Task: estimate the HSE06 on r2SCAN geometries result for the (4,2) single Shockley-type stacking fault on (0001) in SiC (P63mc) (6H, Zhdanov sequence along the outward normal of the Si face).
Answer: fault energy per unit area 2.0 mJ/m²

Task: estimate the ωB97X-D3(BJ) result for gaseous LaCl2 (name: lanthanum dichloride).
Answer: Hirshfeld charge on La 0.64 e, Hirshfeld (stockholder) charge of each Cl atom -0.32 e, unpaired spin population on lanthanum from Hirshfeld analysis 0.97 and Hirshfeld spin density on each chlorine atom 0.02

Task: estimate the harmonic transition-state theory on r2SCAN+rVV10//rev-vdW-DF2 result for the CH3NH2* fragmentation step giving CH3* + NH2* on an Ir(111) slab (remark: the same calculation in rev-vdW-DF2 missed its lab check on barriers; a stray imaginary mode, so a lower structure may lie near).
Answer: log10(k_1/s⁻¹), forward step, T = 200 °C -13.5, log10(k_1/s⁻¹), forward step, T = 300 °C -8.7, log10(k_1/s⁻¹), forward step, T = 400 °C -5.4, log₁₀(k_−1/s⁻¹), reverse step, per site with θ = 1 for each reacting adsorbate, T = 300 °C -8.6 and log10 of the reaction probability per incident gas molecule at 300 °C -11.3

Q: What does rev-vdW-DF2//r2SCAN+rVV10 give for the reaction Hf(acac)3* + F* + Hacac(g) → Hf(acac)4* + HF(g) at a top Hf atom (originally bonded to 5 F and 1 O) on amorphous HfO2 surface with an F coverage of 6.7 nm⁻² (surface unit cell of 1.19 nm²) (remark: not checked against measurements; a state may be metastable; crowded by its periodic images; one patch of a glass that a learned potential made; the surface is metastable, as it has a lower form)?
A: The reaction energy of the ligand's uptake is 0.37 eV.

Q: What does r2SCAN ΔSCF on r2SCAN+rVV10 geometries give for a C atom (in a molecule with no bond to the surface; bonded to H, 2 C and Zr; one of 5 alike) of intact adsorbed ZrCp(NMe2)3 on amorphous SiO2 with 4.1 OH groups/nm² (adsorbed at an areal density of 0.69/nm²) (remark: not checked against measurements; one small patch, and a learned potential made the glass; the surface is metastable, as it has a lower form; at best metastable, as a reacted form is lower)?
A: The core-level C 1s binding-energy shift (relative to C bonded to H, 2 C and Zr in gaseous ZrCp(NMe2)3) is 0.68 eV, the initial-state part of the C 1s shift (relative to C bonded to H, 2 C and Zr in gaseous ZrCp(NMe2)3) is 1.16 eV and the final-state (screening) part of the C 1s shift (relative to C bonded to H, 2 C and Zr in gaseous ZrCp(NMe2)3) is -0.48 eV.

Task: estimate the rev-vdW-DF2 result for the elementary step SiH2Cl* + * → SiH2* + Cl* on Ru(0001).
Answer: breaking Si-Cl bond distance at the TS 2.49 Å, imaginary frequency of the transition state (magnitude, rigid slab) 104 1/cm, transition-state net Bader charge of the adsorbate 0.01 e and zero-point energy contribution to the forward activation barrier 0.02 eV

Task: estimate the HSE06-D3//r2SCAN+rVV10 result for MoO2Cl2 adsorbate on a clean AlN(10-10) substrate (1.08 intact molecules per nm²) (remark: not checked against measurements; partly dissociated, with a bond stretched by over 18%; at best metastable, as a reacted form is lower in r2SCAN+rVV10).
Answer: E_ads (negative for stable adsorption) -4.84 eV

Q: What does RPBE-D3//r2SCAN+rVV10 give for atomic N adsorbed on Si(100)-(2×1), with one Cl on each dimer atom (coverage 0.85 per nm²) (remark: not checked against measurements; the gap nearly closes, so it's sensitive to the cell and method; a bond of the surface opens)?
A: The E_ads (negative for stable adsorption) is -4.63 eV and the E_ads (vs. ½ N2) is 0.43 eV.

Task: estimate the HSE06 on r2SCAN geometries result for a Ga atom (bonded to 4 O; 2.59 Å from the defect) at interstitial H (charge -1; as H on metal; nearest metals In at 1.9 Å, In at 2.2 Å, Ga at 2.6 Å, Ga at 2.6 Å and Zn at 2.8 Å) in amorphous InGaZnO4 (remark: such values missed their lab check; a learned potential made the glass; usually not the lowest form at this charge).
Answer: ⁷¹Ga C_Q -10.4 MHz

Task: estimate the LDA result for antipolar orthorhombic (Pbca) ZrO2 doped with 6.25 cat.% Si (on a (001) polar-phase template at -1% epitaxial strain, in its own energetically favored orientation, one Zr30Si2O64 quasirandom configuration) (remark: not checked against measurements).
Answer: total energy difference with respect to the Pca2_1 ferroelectric film 7.0 meV per formula unit

Q: What does RPBE//rev-vdW-DF2 give for the reaction CH3NCCH* → CH3N* + CHC* on Al-terminated RuAl(100) (remark: not checked against measurements)?
A: The reaction energy E_rxn, non-interacting separate adsorbates is 0.67 eV.

Q: What does PBE0-D3(BJ) give for gaseous [SnEt2]2?
A: The dipole moment is 0.62 D, the HOMO eigenvalue is -5.49 eV, the computed HOMO-LUMO energy gap is 2.73 eV, the ZPVE is 679.9 kJ mol⁻¹, the S⦵(298 K) is 588 J/(mol K) and the harmonic vibrational frequency of the most intense IR band is 3026 1/cm.